Simulation summary

r²SCAN+rVV10 on rev-vdW-DF2 geometries run on clean rhodium (111) surface, ordered monolayer of the phosphonic acid C10H6F17O3P (R-PO(OH)2 → RPO3H* + ½ H2, R = 1H,1H,2H,2H-perfluorodecyl), 2.3 molecules/nm², 1 per cell (remark: this kind of calculation missed its lab check; such changes were mostly too negative) finished: work-function modification Δϕ due to the coating = -0.47 eV
BEEF-vdW on rev-vdW-DF2 geometries run on clean rutile GeO2 (110) surface, ordered monolayer of the alcohol C18H38O (R-OH → RO* + H*, R = octadecyl, H* on a surface anion), 4.2 molecules/nm², 3 per cell (remark: this kind of calculation missed its lab check; sensitive to the slab's thickness; such changes were mostly too negative; protons moved, so the layer isn't quite the equation's product) finished: vacuum level shift ΔE_vac on coating, excluding band bending = -2.19 eV
rev-vdW-DF2 run on uncoated wurtzite-phase ZnO (10-10), ordered monolayer of the carboxylic acid C11H5F17O2 (R-COOH → RCOO* + H*, R = 1H,1H,2H,2H-perfluorodecyl, H* on a surface anion), 2.39 molecules/nm², 2 per cell (remark: this kind of calculation missed its lab check; such changes were mostly too negative) finished: vacuum level shift ΔE_vac on coating, excluding band bending = 0.11 eV
r²SCAN+rVV10 on rev-vdW-DF2 geometries run on adsorbate-free monoclinic ZrO2(-111) surface, ordered monolayer of the thiol C7H8S (R-SH → RS* + H*, R = benzyl, H* on a surface anion), 4.51 molecules/nm², 2 per cell (remark: this kind of calculation missed its lab check; such changes were mostly too negative; protons moved, so the layer isn't quite the equation's product) finished: vacuum level shift ΔE_vac on coating, excluding band bending = -1.25 eV
optB88-vdW on rev-vdW-DF2 geometries run on bare MgO(100), ordered monolayer of the phosphonic acid C10H6F17O3P (R-PO(OH)2 → RPO3H* + H*, R = 1H,1H,2H,2H-perfluorodecyl, H* on a surface anion), 3.25 molecules per nm², 2 per cell (remark: this kind of calculation missed its lab check; such changes were mostly too negative) finished: vacuum level shift ΔE_vac on coating, excluding band bending = 2.63 eV
rev-vdW-DF2 run on clean ruthenium (0001) surface, ordered monolayer of the carboxylic acid C12H25NO2 (R-COOH → RCOO* + ½ H2, R = 11-aminoundecyl), 3.97 molecules/nm², 1 per cell (remark: this kind of calculation missed its lab check; such changes were mostly too negative) finished: work-function modification Δϕ due to the coating = -2.59 eV
BEEF-vdW on rev-vdW-DF2 geometries run on clean nickel (111) surface, ordered monolayer of C6H6O (R-OH → RO* + ½ H2, R = phenyl), 4.81 molecules/nm², 2 per cell (remark: this kind of calculation missed its lab check; such changes were mostly too negative) finished: work-function modification Δϕ due to the coating = -1.24 eV
BEEF-vdW on rev-vdW-DF2 geometries run on clean tungsten (110) surface, ordered monolayer of the carboxylic acid C12H22O2 (R-COOH → RCOO* + ½ H2, R = undec-10-enyl), 4.72 molecules/nm², 1 per cell (remark: this kind of calculation missed its lab check; such changes were mostly too negative; a carboxylate has bent over, and binds through its carbon too) finished: work-function modification Δϕ due to the coating = -0.69 eV
rev-vdW-DF2 run on bare RuAl(110), ordered monolayer of the thiol C11H24OS (R-SH → RS* + ½ H2, R = 11-hydroxyundecyl), 3.19 molecules per nm², 2 per cell (remark: this kind of calculation missed its lab check; r2SCAN+rVV10's magnetism here may be an artefact; such changes were mostly too negative) finished: work-function modification Δϕ due to the coating = -1.14 eV
optB88-vdW on rev-vdW-DF2 geometries run on pristine (010) surface of β-Ga2O3, ordered monolayer of the sulfonic acid C10H5F17O3S (R-SO3H → RSO3* + H*, R = 1H,1H,2H,2H-perfluorodecyl, H* on a surface anion), 1.46 molecules/nm², 1 per cell (remark: this kind of calculation missed its lab check; such changes were mostly too negative) finished: vacuum level shift ΔE_vac on coating, excluding band bending = -0.19 eV
rev-vdW-DF2 run on clean rutile SnO2 (110) surface, ordered monolayer of the alcohol C8H18O (R-OH → RO* + H*, R = octyl, H* on a surface anion), 4.66 molecules/nm², 2 per cell (remark: this kind of calculation missed its lab check; sensitive to the slab's thickness; such changes were mostly too negative; protons moved, so the layer isn't quite the equation's product) finished: vacuum level shift ΔE_vac on coating, excluding band bending = -2.01 eV
rev-vdW-DF2 run on clean palladium (111) surface, ordered monolayer of the amine C8H19N (R-NH2 → RNH2*, R = octyl), 5.09 molecules/nm², 1 per cell (remark: this kind of calculation missed its lab check; r2SCAN+rVV10's magnetism here may be an artefact; such changes were mostly too negative) finished: work-function modification Δϕ due to the coating = -3.24 eV
optB88-vdW on rev-vdW-DF2 geometries run on pristine AlN(10-10), ordered monolayer of the sulfonic acid C4H10O3S (R-SO3H → RSO3* + H*, R = butyl, H* on a surface anion), 2.59 molecules/nm², 2 per cell (remark: this kind of calculation missed its lab check; such changes were mostly too negative) finished: vacuum level shift ΔE_vac on coating, excluding band bending = -0.37 eV
rev-vdW-DF2 run on H-passivated Ge(111) surface with one H per top-layer Ge, ordered monolayer of the alkyne C20H38 (Ge-H* + R-C≡CH → Ge-CH=CHR*, R = octadecyl), 4.81 molecules/nm², 2 per cell (remark: this kind of calculation missed its lab check; such changes were mostly too negative) finished: vacuum level shift ΔE_vac on coating, excluding band bending = -1.09 eV
rev-vdW-DF2 run on bare Cu(110), ordered monolayer of the thiol C6H6S (R-SH → RS* + ½ H2, R = phenyl), 3.72 molecules per nm², 1 per cell (remark: this kind of calculation missed its lab check; without the metal adatoms that real thiolates bind; such changes were mostly too negative; a thicker slab binds a little more weakly) finished: work-function modification Δϕ due to the coating = -0.59 eV
optB88-vdW on rev-vdW-DF2 geometries run on bare Ag(111), ordered monolayer of the phosphonic acid C12H27O3P (R-PO(OH)2 → RPO3* + H2, R = dodecyl), 3.47 molecules per nm², 1 per cell (remark: this kind of calculation missed its lab check; such changes were mostly too negative; noisy by about 0.05 eV) finished: work-function modification Δϕ due to the coating = 0.16 eV